First-principles data

compound & space group & case & theory & remark & result \\
\hline
2H-molybdenum disulfide & P63/mmc & Mo-site Bi & DD-RSH-CAM & spin-orbit coupling matters here, and is left out; a charge may not be stable; this method missed its lab check & (−1/−2) level's depth below the conduction band minimum 0.17 eV \\
argutite (germanium dioxide) & - & Ge-site Nb, net spin 0 μB at charge +1 and 1 μB at charge 0 & HSE06 + one-dimensional multiphonon theory & other routes probably dominate; such values missed their lab check badly, and real capture can be far faster & electron trapping cross-section at 300 K, direct multiphonon mechanism, trap charge +1 before capture 2.3e-15 cm²; electron trapping cross-section at 150 K, direct multiphonon mechanism, trap charge +1 before capture 4.8e-15 cm²; electron trapping cross-section at 450 K, direct multiphonon mechanism, trap charge +1 before capture 1.5e-15 cm²; electron capture coefficient Cn at 300 K by direct multiphonon capture, initial charge state +1 5.2e-08 cm³/s; activation energy of the electron capture cross-section near 300 K, charge state +1 -0.03 eV \\